Simulation summary

We ran r²SCAN on Cu3Au-type Ni3Sn (temperature: 300) (remark: without scattering by electrons; metallic, and in good metals electrons carry most of the heat; the lattice part leaves out scattering by electrons, so may be too high) and found that its lattice thermal conductivity in its best direction at 300 K by the Boltzmann equation in r2SCAN is 10.86 W/(m K), its mean lattice thermal conductivity with one isotope of each element at 300 K by the Boltzmann equation in r2SCAN is 11.56 W/(m K), its lattice thermal conductivity along a at 300 K by the Boltzmann equation in r2SCAN is 10.86 W/(m K), its lattice thermal conductivity along b at 300 K by the Boltzmann equation in r2SCAN is 10.86 W/(m K) and its lattice thermal conductivity along c at 300 K by the Boltzmann equation in r2SCAN is 10.86 W/(m K). We ran r²SCAN on Pd3Tl (P63/mmc, #194) (temperature: 300) (remark: without scattering by electrons; metallic, and in good metals electrons carry most of the heat; the lattice part leaves out scattering by electrons, so may be too high) and found that its lattice thermal conductivity in its best direction at 300 K by the Boltzmann equation in r2SCAN is 2.66 W/(m K), its mean lattice thermal conductivity with one isotope of each element at 300 K by the Boltzmann equation in r2SCAN is 2.25 W/(m K), its lattice thermal conductivity along a at 300 K by the Boltzmann equation in r2SCAN is 2.03 W/(m K), its lattice thermal conductivity along b at 300 K by the Boltzmann equation in r2SCAN is 2.03 W/(m K) and its lattice thermal conductivity along c at 300 K by the Boltzmann equation in r2SCAN is 2.66 W/(m K).